Calculated properties

When a neutral vacant N site (site 2 of 6) in AlIn₂N₃ [Cm] (36-atom cell, from the pure elements) is calculated with PBEsol, the E_f is 2.83 eV.

We ran PBEsol on a neutral Ba-on-Sr antisite (12-fold site) in BaSr2Zn [P4mm] (32-atom cell, from the pure elements) and found that its E_f is 0.06 eV.

We ran MACE-MPA-0 (machine-learned potential) on the neutral O interstitial in SnPd₄Sr₂Sb₃ [P4̄m2] (30-atom cell, from the pure elements) and found that its E_f is -2.16 eV.

We ran r²SCAN+SOC on a neutral vacant Rh site in Al₄RhRu₃ [I4/mmm] (40-atom cell, from the pure elements) and found that its E_f is 2.90 eV.

When neutral Ti on the W site (site 1 of 3) in W₃Ti₂Hf₃C₄ [P3m1] (48-atom cell, from the pure elements) is calculated with HSE06 (remark: doubtful: it includes the strain energy of another functional's geometry), the E_f is -2.48 eV.

We ran N12 on a neutral vacant Np site in neptunium monosulfide [Pm3̄m] (32-atom cell, Np-rich) (remark: doubtful: it includes the strain energy of another functional's geometry) and found that its E_f is -0.50 eV.

When the neutral H interstitial in PtRuNb₁₄ [Cmmm] (32-atom cell, from the pure elements) is calculated with HSE06 (remark: doubtful: it includes the strain energy of another functional's geometry), the E_f is -0.56 eV.

When a neutral native Zr interstitial in Ga₂InZr₂ [P4/mbm] (30-atom cell, from the pure elements) is calculated with LDA (remark: doubtful: it includes the strain energy of another functional's geometry), the E_f is -0.62 eV.

We ran optB88-vdW on a neutral vacant Au site in Al₂AuTi [P4/mmm] (32-atom cell, from the pure elements) (remark: doubtful: it includes the strain energy of another functional's geometry) and found that its E_f is 2.31 eV.

We ran r²SCAN+D3(BJ) on the neutral O interstitial in Zn₅Cd₃S₂Te₆ [Cm] (32-atom cell, from the pure elements) and found that its E_f is -0.64 eV.

We ran r2SCAN on neutral Hf on the In site in InZnHf₄N₂ [P6̄m2] (32-atom cell, from the pure elements) and found that its E_f is 0.90 eV.

We ran PBEsol on a neutral native Se interstitial in Pb₈S₅Se₃ [P1̄] (32-atom cell, from the pure elements) and found that its E_f is 1.73 eV.